porous organosilicate glass (SiCOH) with a CH3:Si ratio of 2:3 (Si₂₇C₁₈O₄₅H₅₄ model), reaction Si-O + H2 → Si-H + H-O of one molecule with one Si-O bond, breaking one 1.64 Å bond picked so that both TS and product lie low in energy, where the target Si bonds to 3 O and 1 C and the outgoing O has 2 bonds to Si meeting at 128° by rev-vdW-DF2 on r²SCAN+rVV10 geometries (remark: barely checked against measurements; the glass is a bond-switching model; probably about 0.2 eV too low, to judge by coupled cluster on molecules) -> barrier height ΔE‡ relative to the infinitely separated molecule and glass 2.43 eV, Ea (from the molecule's lowest state next to the bond) 2.33 eV
amorphous InGaZnO₄ generated with a cooling rate of 3 K/ps, Ga atom (bonded to 4 O; 3.58 Å from the defect) at an O vacancy (charge +2; the missing O was bonded to 3 In; nearest metals In at 2.3 Å, In at 2.6 Å, In at 2.7 Å, Ga at 2.8 Å and Ga at 3.1 Å) by DFT-r2SCAN (remark: not checked against measurements; a learned potential made the glass; without the cell's charged background, about 0.2 eV higher per unit of positive charge; with the core hole its sign may differ) -> Ga 1s binding energy shift in the initial-state approximation, relative to the Ga mean in the pristine film 0.09 eV, Ga 1s binding energy shift without final-state effects, relative to the same atom in the absence of the defect 0.03 eV
the gas-phase dissociative electron attachment e⁻ + CHCl2I → CHCl2 + I⁻ by B2GP-PLYP-D3(BJ)//ωB97X-D3(BJ) (remark: not checked against measurements) -> Eth (thermochemical, 0 K) -1.08 eV
H_S in free-standing monolayer 1T-PtS₂ by rev-vdW-DF2 (remark: a lower bound, as the guest's own compounds aren't counted; not checked against measurements) -> E_form of the neutral defect, Pt-rich, H reference: H₂ gas 1.43 eV, E_form of the neutral defect, S-rich, H reference: H₂ gas 1.92 eV
amorphous oxide of In and Ga in the atomic ratio 3:1, O atom (bonded to 2 In and 1 Ga; to 3 In and 1 Ga without the defect; 3.62 Å from the defect) at interstitial H (charge -1; as H on metal; nearest metals In at 1.8 Å, In at 2.1 Å, In at 3.1 Å, In at 3.5 Å and In at 3.7 Å) by DFT-r2SCAN (remark: such values missed their lab check; a learned potential made the glass; usually not the lowest form at this charge) -> ¹⁷O NMR quadrupolar coupling parameter C_Q 4.48 MHz, electric-field-gradient (EFG) asymmetry η 0.36
clean Cu(111), methoxo(methyl)bis(methylcyclopentadienyl)hafnium adsorbed on a full inhibitor layer of butanethiol (bound by BuSH → C4H9S* + ½ H2; 6.1 per nm²), less one molecule per cell,, 1.48 nm² supercell by r²SCAN+rVV10 -> shortest H···H distance between the molecule and an inhibitor 2.11 Å, height of the precursor Hf atom above the topmost heavy atom of the undisturbed layer 2.5 Å, net Bader charge of the adsorbed molecule 0.00 e
the gas-phase dissociation AlF3(py)⁺ → AlF3⁺ + pyridine, py: pyridine by ωB97M-V//ωB97X-D3(BJ) (remark: not checked against measurements) -> dissociation energy D_0 5.43 eV
NH₂/NH-terminated amorphous Si₃N₄ (4.3 NH₂/nm², 4.3 NH/nm²), reaction N-H* + Ru(tmm)(CO)3 → N-Ru(CO)3(tmm·H)* (Ru(tmm)(CO)3 = tricarbonyl(trimethylenemethane)ruthenium) at a full inhibitor layer of acetylacetone (enol) (bound by Hacac + NH2* → C5H7O2* + NH3; 3.4 per nm²), 10 Pa gas pressure, 1.16 nm² cell by transition-state theory on ωB97M-V//r²SCAN+rVV10 (remark: not checked against measurements; from a constrained structure, not a true saddle; its edge-sharing tetrahedra may be unusually reactive; one patch of a glass that a learned potential made; the final products' energy is unknown; the slab has a lower form; with estimated vibrations) -> log10 of the net turnover frequency in s⁻¹ at 150 °C, neglecting competing reactions -42.1, log10 of the net turnover frequency in s⁻¹ at 250 °C, neglecting competing reactions -34.2, log10 of the net turnover frequency in s⁻¹ at 350 °C, neglecting competing reactions -28.8
aqueous-phase deprotonation step [TiOCl₂(H₂O)₃] → [TiOCl₂(OH)(H₂O)₂]⁻ + H⁺ by PBE0-D3(BJ)/SMD//B3LYP-D4 with no outer waters and a literature proton hydration energy (remark: the same calculation in ωB97M-V/SMD missed its lab check; the method's mean absolute error on like measurements is 4.1 log units; a structure keeps a stray imaginary mode) -> acid dissociation constant (pKa) at 25 °C 3.5
ZnO (P63mc), Mn on Zn's site at the I2 stacking fault on (0001), charge 0 by DFT-r2SCAN -> manganese Bader net charge at the nearest site to the fault plane 1.43 e, distance between manganese and its closest atom, for Mn on the site nearest the fault plane 2.031 Å, manganese Bader net charge away from the fault (bulk-like site) 1.43 e, distance between Mn and its closest neighboring atom, far from the fault 2.033 Å, relaxation volume at a bulk-like site far from the fault plane 2.7 Å^3
a single Ru adatom on Ru(0001) with Mn in a quarter of its top layer by transition-state theory on r²SCAN+rVV10 with PBEsol's prefactor (remark: not checked against measurements; the added element's arrangement is assumed) -> per-path rate constant for hopping in the lowest-barrier direction at 25 °C 0.0023 s⁻¹, per-path rate constant for hopping in the lowest-barrier direction at 100 °C 2.6 s⁻¹, per-path rate constant for hopping in the lowest-barrier direction at 250 °C 7800 s⁻¹, per-path rate constant for hopping in the lowest-barrier direction at 400 °C 670000 s⁻¹
isolated Cu adatom at a close-packed step edge of Ag(100) by r²SCAN+rVV10 (remark: this method missed its lab check on barriers) -> upper-terrace diffusion barrier (hopping) 0.672 eV, edge-diffusion activation barrier at the lower step edge (hop mechanism) 0.440 eV, energy barrier for an adatom at the upper step edge to hop down to the lower terrace 0.871 eV, Ehrlich-Schwoebel (ES) barrier, hopping mechanism, as descent saddle minus terrace saddle 0.252 eV, Eex for descent of the step (from the upper edge) 0.346 eV, EES (exchange), descent saddle relative to terrace saddle -0.273 eV
regular zinc-oxygen bond near the interface of amorphous SiO₂ on amorphous InGaZnO₄, 0.6 Å into the amorphous SiO2 from interface 1, total charge 0, reaction: Zn-O + H2 → Zn-H + H-O by HISS (remark: one path at one site in one model; the bonds that change differ from those named; not checked against measurements) -> activation barrier in the forward direction 2.52 eV, barrier height for the reverse reaction 0.48 eV, EFS − EIS 2.04 eV
polar o-phase (Pca21) ZrO₂ (001) film with 6 layers of metal ions and vacuum on both sides, bulk P ∥ c, 4 H₂O/face taken up in a 27 Å² cell, P+ and P− faces as cut by one-shot HSE06 on r²SCAN+rVV10 orbitals and geometries (remark: not checked against measurements; the film left that phase as it relaxed, and what it became depends on the search) -> surface excess energy per unit area relative to the parent crystal and gaseous H₂O at 0 K, averaged over both sides -0.800 J/m², excess energy over the bulk monoclinic (P21/c) polymorph and free H₂O molecules at 0 K -159.7 meV per cation
adsorbed TiCl₃ on the silicon-terminated (210) surface of TiSi (indexed with b < c < a) by optB88-vdW//rev-vdW-DF2 (remark: the same calculation in rev-vdW-DF2 missed its lab check on binding energies) -> Gibbs adsorption energy within the harmonic approximation at 200 °C and 10 Pa -1.75 eV, Gibbs adsorption energy within the harmonic approximation at 300 °C and 10 Pa -1.46 eV, Gibbs adsorption energy within the harmonic approximation at 400 °C and 10 Pa -1.18 eV
Ti(OEt)4 adsorbed on bare C54-TiSi2(001), molecular adsorbate, areal density 0.64 nm⁻² by r²SCAN+rVV10 (remark: the thin slab distorts; the surface is metastable, as it has a lower form) -> shortest adsorbate–surface Ti–Si distance 2.62 Å, shortest adsorbate–surface H–Ti distance 2.19 Å, shortest adsorbate–surface O–Ti distance 1.94 Å, largest Δd(Ti-O) on adsorption 0.284 Å, largest Δd(C-O) on adsorption 0.023 Å, largest Δd(C-H) on adsorption 0.016 Å
Σ9 (114)[1-10] symmetric tilt grain boundary in rock-salt ZrN by DFT-r2SCAN (remark: not checked against measurements) -> work of separation W_sep to relaxed, clean crystal surfaces 2.03 J/m², bulk cleavage energy on the grain boundary planes 4.31 J/m²
a (110) superlattice of rutile TiO2 and SiO2, 2 and 1 cation planes in turn, stress-free, space group Cmcm, the ideal rutile cell's axes a ≤ b, single domain at 0 K and fixed strain by r²SCAN+rVV10 with PBEsol's Born charges and ε∞ (remark: this method missed its lab check; functionals give different space groups; one mode may be slightly unstable; undoped rutile TiO2 comes out much too soft) -> lowest principal value of the static dielectric constant κ 34.0, principal static dielectric constant ε2 (ε1 ≤ ε2 ≤ ε3) 51.0, largest principal static dielectric constant 150
O vacancy in Mo(110)/m-HfO₂(010)/Mo(110), in monoclinic HfO₂, 4.0 Å from the outermost electrode layer at interface 1, site with 4 Hf nearest neighbours, areal density 9.4×10¹³ cm⁻² by LAK (remark: one site in one model; not checked against measurements) -> formation energy with the electron reservoir at the electrode Fermi level and O₂ molecules as the atomic reservoir 6.62 eV, ΔE_scav for O from this site to an interstitial position in the bulk-like part of the electrode (< 0 favourable) 6.01 eV, energy to move O from this site to the nearer interface (negative if favorable) 1.99 eV
θ-Al2O3 (C2/m), N on O's site next to a vacancy of Al, in its lowest form at each charge by DFT-HSE06 (remark: the supercell may bias an open shell's anisotropy; not checked against measurements) -> dΔE_f/dε for (001) in-plane biaxial strain (positive in tension), q = -2, εF = 0 at the VBM 136 meV/%, strain coefficient of the formation energy for uniaxial stress along [100], tension positive, charge state q = -2, EF = VBM -44 meV/%
bare amorphous HfO2, ligand transfer O* + SOCl2 → O-SOCl* + Cl*, which hands Cl to a top Hf atom (originally bonded to 5 O), 1.19 nm² cell by r²SCAN+rVV10 (remark: not checked against measurements; one patch of a glass that a learned potential made) -> E_ads before reaction (negative = bound) -1.11 eV, reaction energy from the separated reactants to the product -3.68 eV
the gas-phase dissociative electron attachment e⁻ + Ti(allyl)Cl3 → TiCl3⁻ + allyl by B2GP-PLYP-D3(BJ)//ωB97X-D3(BJ) (remark: not checked against measurements) -> Eth (thermochemical, 0 K) 0.03 eV
the gas-phase dissociation TiCp2Cl → TiCpCl + Cp by ωB97M-V//ωB97X-D3(BJ) (remark: not checked against measurements) -> BDE at 0 K 3.56 eV
Al(CH₃)Cl₂* → AlCl₂* + CH₃* on Al-terminated θ-CuAl₂(001) by harmonic transition-state theory on optB88-vdW//rev-vdW-DF2 (remark: the same calculation in rev-vdW-DF2 missed its lab check on barriers) -> log10(k1/s⁻¹), forward step, T = 200 °C 4.0, log10(k1/s⁻¹), forward step, T = 300 °C 5.4, log10(k1/s⁻¹), forward step, T = 400 °C 6.4, log₁₀(k_−1/s⁻¹), reverse step, per site with θ = 1 for each reacting adsorbate, T = 300 °C 6.4, log10 of the fraction of gas-phase collisions with the surface that lead to reaction at 300 °C 0.0